Calculated properties

* fluorinated monoclinic HfO₂(1̄11) with a surface F density of 18.3 × 10¹⁴ cm⁻², Zn atom (bonded to 2 C) of intact adsorbed ZnEt2, at a coverage of 0.76/nm²: r2SCAN ΔSCF on r2SCAN+rVV10 geometries (remark: its lab check passed, but had no case like this; the surface is metastable, as it has a lower form; its calibration, in a metal, may not carry over; a bond of the surface opens) Zn 2p3/2 core-level binding energy (CLBE, from the surface's pre-adsorption vacuum level, aligned to one measured peak) 1028.12 eV
* pristine (0001) face of the α polymorph of Al₂O₃, ordered monolayer of the carboxylic acid C19H38O2 (R-COOH → RCOO* + H*, R = octadecyl, H* on a surface anion), Γ = 2.56 molecules nm⁻², 1/cell: optB88-vdW on rev-vdW-DF2 geometries (remark: this kind of calculation missed its lab check; such changes were mostly too negative) coating-induced work function change Δφ from the vacuum level shift under flat-band conditions -0.93 eV
* the reaction Rh(C2H4)2(acac)* → Rh(C2H4)(acac)* + C2H4* on Rh(211) precovered with 4.5 Si per nm², 1.78 nm² cell, acac: acetylacetonate: rev-vdW-DF2 (remark: this method missed its lab check on clean surfaces' barriers; it binds differently on the clean surface) change in transition-state energy from the clean surface, with both energies relative to the gas 0.27 eV
* amorphous In-Ga-Zn oxide (In:Ga:Zn = 2:1:1), Ga atom (bonded to 5 O; 3.35 Å from the defect) at an O vacancy with one H 2.6 Å away (charge -1; as H on metal; the missing O was bonded to 3 In; the metals nearest to the vacant site are In at 1.7 Å, In at 1.8 Å, In at 2.3 Å, In at 3.1 Å and Ga at 3.4 Å): r2SCAN meta-GGA (remark: such values missed their lab check; a learned potential made the glass; it may ionize in a larger cell; metals trap two of the electrons, and in HSE06 such forms are almost never as stable as charge +1; the sign means little, as η is near 1) C_Q(⁷¹Ga) 17.3 MHz, EFG asymmetry parameter η 0.92